When a (0001) film of Mg4PdZn2 (about 7 Å thick (on the ordered crystal's own axes)) is calculated with DFT-LDA, the density of states within about 0.2 eV of the Fermi level is 0.433 states/eV per atom.

We ran v2-sregTM on Hf₂Se₃ (C2/c, No. 15) and found that its density of states within about 0.2 eV of the Fermi level is 0.446 states/eV per atom.

We ran optPBE-vdW on La₃Pd₂NiSn₃ (P6̄2m, No. 189) and found that its density of states within about 0.2 eV of the Fermi level is 0.315 states/eV per atom.

We ran HSE06 hybrid DFT on the (010) facet of HfPd₆Zn₅ (Cmmm, No. 65) (18.1 Å slab) and found that its density of states within about 0.2 eV of the Fermi level is 0.352 states/eV per atom.

When the (100) facet of AuCu₂Zn (I4̄m2, No. 119) (7.5 Å slab) is calculated with DFT (PBEsol), the density of states within about 0.2 eV of the Fermi level is 0.297 states/eV per atom.

When a 2D sheet of NbCrS₅ (P2₁/m, No. 11) (2 ML) is calculated with r2SCAN+rVV10, the density of states within about 0.2 eV of the Fermi level is 0.277 states/eV per atom, the spin polarisation near the Fermi level is 57.31 % and the largest spin moment on one atom is 2.680 μB.

When the (0001) facet of Co₃Al₄ (R3̄m, No. 166) (6.4 Å slab) is calculated with HSE06 hybrid DFT, the density of states within about 0.2 eV of the Fermi level is 0.510 states/eV per atom.

When the (112̄0) facet of Hf₃C₂ (R3̄m, No. 166) (4.9 Å slab) is calculated with HISS, the density of states within about 0.2 eV of the Fermi level is 0.409 states/eV per atom.

When FeRhNi₂ (I4/mmm, No. 139) is calculated with HSE06 hybrid DFT, the density of states within about 0.2 eV of the Fermi level is 0.308 states/eV per atom, the spin polarisation near the Fermi level is -20.26 % and the largest spin moment on one atom is 3.445 μB.

We ran HISS on the (110) surface of HfRuSb (F-43m) (17.7 Å film) and found that its density of states within about 0.2 eV of the Fermi level is 0.710 states/eV per atom.

When the (100) facet of NbFeGe (Pnma, No. 62) (12.5 Å slab) is calculated with HSE03, the density of states within about 0.2 eV of the Fermi level is 0.613 states/eV per atom.

We ran HSE06 hybrid DFT on the (110) facet of AgCu₉ (P4/mmm, No. 123) (5.5 Å slab) (remark: doubtful) and found that its density of states within about 0.2 eV of the Fermi level is 0.231 states/eV per atom.

When the (110) facet of InSn₃Se₄ (P4/mmm, No. 123) (11.8 Å slab) is calculated with DFT-LDA (remark: doubtful: the cells may differ in a second way, such as a distortion that only some of them made, so their differences needn't come from the stated change), the density of states within about 0.2 eV of the Fermi level is 0.186 states/eV per atom.

When the (101̄0) facet of LaPdGa (P6̄2m, No. 189) (12.4 Å slab) is calculated with DFT (PBEsol), the density of states within about 0.2 eV of the Fermi level is 0.740 states/eV per atom.

We ran DFT-LDA on a (110)-oriented film of WIr (slab thickness ca. 8 Å, Miller indices {100} in the underlying cubic lattice, Ni substitution at the outermost Ir positions) and found that its density of states within about 0.2 eV of the Fermi level is 0.750 states/eV per atom.

We ran r2SCAN meta-GGA on the (010) facet of Ba₃Ga₂Ge₂ (Immm, No. 71) (10.0 Å slab) and found that its density of states within about 0.2 eV of the Fermi level is 0.596 states/eV per atom.

When the (100) facet of ScCo₄Sn₂Ge₄ (I4̄2m, No. 121) (9.7 Å slab) is calculated with r2SCAN+rVV10, the density of states within about 0.2 eV of the Fermi level is 0.551 states/eV per atom.

When the (101̄0) facet of Sc₂Rh₃Ga (P3̄m1, No. 164) (7.6 Å slab) is calculated with r2SCAN meta-GGA, the density of states within about 0.2 eV of the Fermi level is 0.529 states/eV per atom.

When the (11-20) surface of YAgAl (P-6m2) (4.6 Å film) is calculated with r2SCAN meta-GGA (remark: doubtful: the cells may differ in a second way, such as a distortion that only some of them made, so their differences needn't come from the stated change), the density of states within about 0.2 eV of the Fermi level is 0.862 states/eV per atom.

We ran TM on a (100) film of Sr2Pd2Bi3 (about 11 Å thick (on the ordered crystal's own axes), with As for the outermost Bi) (remark: doubtful) and found that its density of states within about 0.2 eV of the Fermi level is 0.287 states/eV per atom.

When the (110) facet of Ta₃Cr (P4/mmm, No. 123) (4.5 Å slab) is calculated with HSE06 hybrid DFT (remark: doubtful), the density of states within about 0.2 eV of the Fermi level is 1.089 states/eV per atom.

When the (110) facet of Zr₃Au (P4/mmm, No. 123) (9.0 Å slab) is calculated with DFT (PBEsol), the density of states within about 0.2 eV of the Fermi level is 1.350 states/eV per atom.

When the (110) surface of Ta3Ru4Al (P4/mmm) (10.8 Å film) is calculated with r2SCAN+SOC, the density of states within about 0.2 eV of the Fermi level is 0.585 states/eV per atom.

When the (111) facet of Ni₈N (Fm3̄m, No. 225) (16.4 Å slab) is calculated with DFT (PBEsol), the density of states within about 0.2 eV of the Fermi level is 1.456 states/eV per atom, the spin polarisation near the Fermi level is -45.58 % and the largest spin moment on one atom is 0.715 μB.